First-principles data

Q: What does r2SCAN with HSE06 band edges give for Mo on Ti's site in anatase TiO2 in I41/amd (remark: further charges may be stable)?
A: The number of singly occupied orbitals in the 0 charge state is 2.

Q: What does r2SCAN+rVV10 with HSE06 band edges give for interstitial In in In7AlP8 in F-43m (remark: further charges may be stable)?
A: The number of singly occupied orbitals in the +3 charge state is 0.00, the number of singly occupied orbitals in the +2 charge state is 1 and the number of singly occupied orbitals in the +1 charge state is 0.00.

Q: What does r2SCAN with HSE06 band edges give for Hf on the Sr site in Ruddlesden-Popper Sr2HfO4 in #139 (remark: further charges may be stable; The perfect crystal gains by a distortion that a defect or a carrier set off in another calculation, so it is probably unstable at 0 K, and these numbers are for the undistorted form; From another starting structure this defect rearranged the whole cell, so a lower form exists, its energies are upper limits, and its levels may be wrong)?
A: The number of singly occupied orbitals in the +2 charge state is 0.00, the number of singly occupied orbitals in the +1 charge state is 1 and the number of singly occupied orbitals in the 0 charge state is 0.00.

Task: estimate the r2SCAN with HSE06 band edges result for Fe substituting for Mg in clinoenstatite-type magnesium metagermanate (Wyckoff 4e, x = 0, y = 0.09, z = 0.25).
Answer: number of singly occupied orbitals in the +2 charge state 4